Q: What does GGA-PBEsol give for hexagonal CuSe in P63/mmc, No. 194?
A: The DOS within ~0.2 eV of EF is 0.620 states/eV per atom.

Q: What does DFT-LDA give for orthorhombic PdPt5Ge3(010) surface in Amm2, No. 38 (d_slab = 17.6 Å)?
A: The DOS within ~0.2 eV of EF is 0.269 states/eV per atom.

Task: estimate the RPBE result for a (11-20) film of Li3InGa (thickness ≈ 9 Å, Cd substituted for the outermost In).
Answer: DOS within ~0.2 eV of EF 0.370 states/eV per atom

Q: What does GGA-PBEsol give for the (100) surface of Ni2GeSi in P21 (13.7 Å film)?
A: The DOS within ~0.2 eV of EF is 0.403 states/eV per atom.

Q: What does optB86b-vdW give for rhombohedral Bi in R-3m, No. 166 (remark: doubtful)?
A: The DOS within ~0.2 eV of EF is 0.045 states/eV per atom.

Q: What does GGA-PBEsol give for rhombohedral RuRh(11-20) surface in R-3m, No. 166 (d_slab = 8.0 Å)?
A: The DOS within ~0.2 eV of EF is 1.439 states/eV per atom.

Q: What does GGA-PBEsol give for monoclinic MgPt2Al(001) surface in P21, No. 4 (d_slab = 14.9 Å) (remark: doubtful)?
A: The DOS within ~0.2 eV of EF is 0.344 states/eV per atom.

Task: estimate the GGA-PBEsol result for tetragonal LaPd2Ge2 in I4/mmm, No. 139.
Answer: DOS within ~0.2 eV of EF 0.556 states/eV per atom

Task: estimate the GGA-PBE result for trigonal AuCuSn2(10-10) surface in P-3m1, No. 164 (d_slab = 11.2 Å).
Answer: DOS within ~0.2 eV of EF 0.465 states/eV per atom

Task: estimate the RPBE result for fcc Pd(111) surface (d_slab = 9.0 Å).
Answer: DOS within ~0.2 eV of EF 2.179 states/eV per atom

Q: What does GGA-PBE give for a (101) film of Hf2Si (thickness ≈ 10 Å, Al substituted for the outermost Si)?
A: The DOS within ~0.2 eV of EF is 0.780 states/eV per atom.

Q: What does GGA-PBEsol give for low-temperature Ni3Sn2(100) surface (d_slab = 10.6 Å)?
A: The DOS within ~0.2 eV of EF is 0.664 states/eV per atom.

Task: estimate the r2SCAN meta-GGA result for the (111) surface of Ru2P in Fm-3m (12.7 Å film).
Answer: DOS within ~0.2 eV of EF 1.222 states/eV per atom

Q: What does GGA-PBE give for YTaC2 in R-3m?
A: The DOS within ~0.2 eV of EF is 0.167 states/eV per atom.

Q: What does GGA-PBE give for anti-CdI2-type Ti2O(10-10) surface (d_slab = 12.8 Å)?
A: The DOS within ~0.2 eV of EF is 1.034 states/eV per atom.

Q: What does GGA-PBE give for monoclinic CaZrCo4Si4(010) surface in C2/m, No. 12 (d_slab = 3.8 Å)?
A: The DOS within ~0.2 eV of EF is 1.098 states/eV per atom.

Task: estimate the r2SCAN meta-GGA result for monoclinic Au3CuSn4 in C2/m, No. 12.
Answer: DOS within ~0.2 eV of EF 0.308 states/eV per atom

Q: What does GGA-PBE give for the (11-20) surface of EuCuO2 in R-3m (3.7 Å film) (remark: doubtful)?
A: The DOS within ~0.2 eV of EF is 0.905 states/eV per atom and the spin polarisation near the Fermi level is 100 %.

Task: estimate the rev-vdW-DF2 result for fcc Ag (remark: doubtful).
Answer: DOS within ~0.2 eV of EF 0.262 states/eV per atom

Task: estimate the GGA-PBEsol result for hexagonal Hf3CN2(10-10) surface in P6322, No. 182 (d_slab = 9.4 Å).
Answer: DOS within ~0.2 eV of EF 0.517 states/eV per atom

Task: estimate the r2SCAN meta-GGA result for tetragonal RuNiAl3(100) surface in I4mm, No. 107 (d_slab = 9.2 Å).
Answer: DOS within ~0.2 eV of EF 0.430 states/eV per atom

Q: What does PBEsol+D3(BJ) give for trigonal MgSiAs2 in P3m1, No. 156?
A: The DOS within ~0.2 eV of EF is 0.247 states/eV per atom and the average band velocity magnitude at EF is 3.083 10⁵ m/s.

Q: What does r²SCAN+rVV10 give for 1T-TaS2?
A: The DOS within ~0.2 eV of EF is 0.450 states/eV per atom and the average band velocity magnitude at EF is 5.785 10⁵ m/s.

Q: What does GGA-PBE give for Ni5Li4Ga in P4/m (remark: doubtful)?
A: The DOS within ~0.2 eV of EF is 0.513 states/eV per atom.

Q: What does r2SCAN meta-GGA give for a (100) film of WMoSi4 (approximately 8 Å in thickness, {001}-oriented in the parent tetragonal frame, arsenic in place of the outermost silicon)?
A: The DOS within ~0.2 eV of EF is 0.704 states/eV per atom.

Q: What does RPBE give for Cu3Au-type HfRh3?
A: The DOS within ~0.2 eV of EF is 0.898 states/eV per atom and the average band velocity magnitude at EF is 4.222 10⁵ m/s.

Task: estimate the GGA-PBE result for monoclinic FeMoGe2(001) surface in P21, No. 4 (d_slab = 9.8 Å).
Answer: DOS within ~0.2 eV of EF 0.783 states/eV per atom, spin polarisation near the Fermi level -22.86 % and largest local spin magnetic moment μ_spin 2.201 μ_B

Q: What does optB86b-vdW give for monoclinic HfTaSe4 in P2/m, No. 10?
A: The DOS within ~0.2 eV of EF is 0.350 states/eV per atom.

Q: What does DFT-LDA give for tetragonal CuAuSn(001) surface in I4/mmm, No. 139 (d_slab = 6.4 Å) (remark: doubtful)?
A: The DOS within ~0.2 eV of EF is 0.354 states/eV per atom.

Q: What does WC give for monoclinic MnFe2CoNi2 in P2/m, No. 10?
A: The DOS within ~0.2 eV of EF is 0.723 states/eV per atom, the spin polarisation near the Fermi level is -48.46 % and the largest local spin magnetic moment μ_spin is 3.248 μ_B.

Q: What does GGA-PBE give for tetragonal GaSb in I-4m2, No. 119?
A: The DOS within ~0.2 eV of EF is 0.416 states/eV per atom and the average band velocity magnitude at EF is 11.51 10⁵ m/s.

Q: What does optB88-vdW give for tetragonal MnFePdNi(110) surface in P4mm, No. 99 (d_slab = 3.8 Å)?
A: The DOS within ~0.2 eV of EF is 0.879 states/eV per atom, the spin polarisation near the Fermi level is -51.47 % and the largest local spin magnetic moment μ_spin is 4.047 μ_B.